{"formula": "monoclinic ordered Hf₀.₅Zr₀.₅O₂", "sg": "Pc", "case": "defect pair of a carbon substitutional on oxygen and an interstitial hydrogen atom, polar orthorhombic phase, Hf and Zr in alternate (001) planes, charge 0, spin 1/2, on the O site with 2 Hf and 1 Zr at a mean 2.11 Å, about C1 symmetry, nucleus: Zr with 6 O at 2.05 to 2.29 Å and 1 C at 2.30 Å, 2.3 Å from the atom with the most spin", "xc": "PBEsol on HSE06 geometries", "remark": "this charge is never the stable one; the isotropic part lacks core polarization", "b(⁹¹Zr) (axial hf coupling, A∥ = a + 2b) [MHz]": -9.10}
{"formula": "clean (0001) surface of ruthenium", "case": "reaction [C4H9S]* + Ru(tmm)(CO)3 → [C4H9S]Ru(tmm)(CO)2* + CO (Ru(tmm)(CO)3 = tricarbonyl(trimethylenemethane)ruthenium) at a full inhibitor layer of butanethiol (bound by BuSH → C4H9S* + ½ H2; 5.7 per nm²), 1.57 nm² cell, gas at 10 Pa", "xc": "transition-state theory on r2SCAN+rVV10", "remark": "not checked against measurements; from a constrained structure, not a true saddle; with estimated vibrations", "log10 of the pre-exponential factor for the reaction from the adsorbed state in s⁻¹ at 250 °C": 12.5, "common logarithm of the forward reaction rate coefficient (per second, from the adsorbed state) at 250 °C": -48.8}
{"formula": "clean anatase-TiO₂(101) slab", "case": "surface Ti atom (bonded to 5 O, and to Cl of the adsorbate; 0.7 Å below the adsorbate-free surface's top heavy atom; one of 3 alike) beside the adsorbed product of the step HfCl4 → HfCl3* + Cl*, coverage 0.86 per nm²", "xc": "r2SCAN+rVV10", "remark": "the product may have lower forms", "shortest Ti-O bond distance [angstrom]": 1.84, "longest Ti–O bond [angstrom]": 2.06, "Ti–Cl(ads) bond length [angstrom]": 2.73}
{"formula": "Si dangling bond (backed by three O) with added OH near the interface of SiO2 on Si(110)", "case": "4.3 Å into the amorphous SiO2 from interface 2", "xc": "r2SCAN meta-GGA", "remark": "one site in one model; this method missed its lab check", "oxygen-hydrogen bond length, charge state 0 [angstrom]": 0.968, "harmonic O-H bond-stretching frequency, q = 0 [cm-1]": 3627, "anharmonic O-H stretch wavenumber, charge state 0 [cm-1]": 3384, "harmonic ω(O-D) at charge state 0 [cm-1]": 2640, "anharmonic stretch wavenumber of the O-D bond, charge 0 [cm-1]": 2512}
{"formula": "wurtzite GaN with Li on 8.33% of the cation sites and Si on 16.7% of the cation sites", "case": "stress-free, one quasi-random Ga36Si8Li4N48 cell, single domain", "xc": "r2SCAN+rVV10", "remark": "not checked against measurements", "second-order elastic constant C11 [GPa]": 347, "second-order elastic constant C12 [GPa]": 125, "second-order elastic constant C13 [GPa]": 91, "second-order elastic constant C33 [GPa]": 385, "second-order elastic constant C44 [GPa]": 96}
{"formula": "amorphous SiO₂ with 4.1 OH per 100 Å² of surface", "case": "reaction O-H* + Mo(PhEt)2 → O-Mo(PhEt)(PhEt·H)* (Mo(PhEt)2 = bis(ethylbenzene)molybdenum) at a full inhibitor layer of (dimethylamino)trimethylsilane (bound by SiMe3(NMe2) + H* → SiC3H9* + C2H7N; 2.8 per nm²), 1.45 nm² cell", "xc": "HSE06-D3(BJ)//r2SCAN+rVV10", "remark": "not checked against measurements; a spectator ligand has slipped on or left its metal; an unconfirmed saddle; one patch of a glass that a learned potential made; the slab has a lower form", "transition-state energy relative to the separated reactants [eV]": 3.09, "transition-state energy relative to the adsorbed state [eV]": 3.85, "inhibitor-induced shift in transition-state energy (inhibited minus uninhibited surface, each at its best site) [eV]": 3.19}
{"formula": "beryllium-substituted zincblende AlN with a cation-site dopant fraction of 6.25% balanced by vacancies at 2.08% of the nitrogen positions", "case": "stress-free, one quasi-random Al45Be3N47 cell", "xc": "DFT (PBEsol)", "remark": "not checked against measurements", "energy relative to the wurtzite phase [meV per formula unit]": 25.8}
{"formula": "β-silicon nitride", "case": "defect pair of antisite silicon on the nitrogen sublattice and a nitrogen vacancy defect, charge +1, spin 1/2, on the N site with 3 Si at a mean 1.73 Å and the N site with 3 Si at a mean 1.74 Å, about C1 symmetry, nucleus: Si with 4 N at 1.72 to 1.73 Å, 2.9 Å from the atom with the most spin", "xc": "PBEsol on HSE06 geometries", "site spin magnetisation (Voronoi-cell integration) [electrons]": 0.011}